{"formula": "SrLaAgSe₃(100) surface", "sg": "P2₁/m", "case": "15.3 Å film", "xc": "hybrid DFT (HSE06)", "electron affinity [eV]": 3.60}